According to LDA, Sr4AuZn3 in Pmm2 has a density of states within about 0.2 eV of the Fermi energy of 0.777 states/eV per atom.

According to r2SCAN, Cr3GeP in Cmcm has a computed energy gap of 0.00 eV.

At the PBEsol level, ZnAl4As4S in R3m shows an elastic tensor component C13 of 38.45 GPa, an elastic tensor component C33 of 139.4 GPa, an elastic tensor component C44 of 33.64 GPa, a ν (Hill average) of 0.274, a polycrystalline P-wave velocity of 5.694 km s⁻¹ and a v_t (polycrystal) of 3.179 km s⁻¹.

At the rev-vdW-DF2 level, PoSe2 in R-3m (uniaxial strain ∥ [1-100]: +3%) shows an atomic volume of 29.6 Å3/atom.